First-principles data

Q: What does HSE06 give for the (100) surface of Tl4InBr5 (space group I4/m) (10.3 Å film)?
A: The conduction band minimum below the vacuum level is 2.56 eV.

Q: What does MS1 give for a (11-20)-oriented Zn$_3$Mg$_2$S$_3$Te$_2$ surface (space group R3m, No. 160) (film thickness 4.1 Å)?
A: The conduction band minimum below the vacuum level is 2.67 eV.

Q: What does N12-SX give for a (10-10)-oriented CoAgRb$_2$Cl$_6$ surface (space group P-3m1, No. 164) (film thickness 11.8 Å)?
A: The conduction band minimum below the vacuum level is 3.03 eV.

Q: What does vdW-DF-cx give for a (110)-oriented AlNaF$_4$ surface (space group Cmcm, No. 63) (film thickness 10.6 Å)?
A: The conduction band minimum below the vacuum level is 1.65 eV.

Task: estimate the HSE03 result for the (0001) surface of LaBiO3 (space group R-3) (9.9 Å film).
Answer: conduction band minimum below the vacuum level 0.81 eV

Task: estimate the BEEF-vdW result for a (010)-oriented CdCaBaPAs surface (space group Cmc2$_1$, No. 36) (film thickness 8.6 Å).
Answer: conduction band minimum below the vacuum level 2.31 eV

Q: What does HSE06 give for an atomically thin sheet of Te$_2$Se (remark: doubtful)?
A: The conduction band minimum below the vacuum level is 4.92 eV.

Q: What does HLE16 give for a (001) film of CaO2 (about 14 Å thick)?
A: The conduction band minimum below the vacuum level is 2.86 eV.